DFT results

Calculations on OsPTe [P21/c] (no spin) with DFT-PBE yield a formation energy per atom of -0.36 eV/atom.
Calculations on YB3C [P4/mbm] with DFT (r2SCAN) yield a formation energy per atom of -0.40 eV/atom.
With DFT (r2SCAN), we obtain for YSc2ZrN4 [I4/mmm] a magnetic moment per atom of 0.00 μ_B/atom.
Calculations on HoErN2 [R-3m] with r²SCAN+rVV10 (remark: 4f moments left out) yield a magnetic moment per atom of 0.00 μ_B/atom.
Calculations on KTaSe3 [P63mc] with a learned potential, which relaxed it where DFT didn't yield a MLFF-relaxed volume of 27.37 Å3/atom, a formation energy E_f from a purely MLIP-based relaxation of -1.043 eV/atom and an energy relative to competing phases after MLIP-only relaxation of 33 meV/atom.
Calculations on SbF3 [Ama2] with hybrid DFT (HSE06) yield a computed smallest valence-to-conduction band separation at the same k-point of 6.35 eV.
With DFT (r2SCAN), we obtain for KNbTe2 [P21/m] a calculated density of 5.60 g cm⁻³, an energy relative to competing phases of 77 meV/atom, a cohesive energy per atom of 3.73 eV/atom and a density of states at the Fermi level of 0.30 per eV per atom.
Calculations on Ca2CuO2Br2 [I4/mmm] with DFT-PBE yield a magnetic moment per atom of 0.00 μ_B/atom.
Calculations on Cs2GeXeF6 [I4/mmm] with DFT (r2SCAN) yield a r2SCAN-calculated ε_inf of 2.22.
With hybrid DFT (HSE06), we obtain for KAgZnS2 [Cmme] a computed smallest valence-to-conduction band separation at the same k-point of 2.73 eV.
Calculations on ThCoAl [C2/m] with DFT (r2SCAN) yield a calculated density of 9.01 g cm⁻³, a cohesive energy per atom of 5.18 eV/atom and a density of states at the Fermi level of 0.43 per eV per atom.
With DFT-PBE, we obtain for NbPtSi [Pnma] a computed bandgap of 0.00 eV.
Calculations on CaInAlTe4 [I-4] with r²SCAN+rVV10 yield a magnetic moment per atom of 0.00 μ_B/atom.
Calculations on LaRhP [I41md] with DFT (r2SCAN) yield a calculated density of 7.35 g cm⁻³, an energy relative to competing phases of -21 meV/atom, a cohesive energy per atom of 5.65 eV/atom and a density of states at the Fermi level of 0.53 per eV per atom.
With r²SCAN+U+rVV10, we obtain for Cs2TaVBr6 [P-3m1] a calculated density of 5.27 g cm⁻³ and an energy relative to competing phases of 161 meV/atom.
Calculations on Cu2FeGaS4 [P2221] with DFT (r2SCAN) yield a largest atomic magnetic moment of 3.41 Bohr magnetons, a saturation magnetic polarisation Js of 0.00 T and an energy gain of the FM state over the most stable alternative spin configuration of -259 meV per magnetic atom.